First-principles data

Within SevenNet-l3i5 (machine-learned potential), La2FeAlO6 (R-3) is found to have an elastic modulus C$_{44}$ of 68.92 GPa. Mg2Ag3In3 (P-6m2) was studied in PET-OMat-S (machine-learned potential), where its elastic modulus C$_{44}$ equals 20.29 GPa.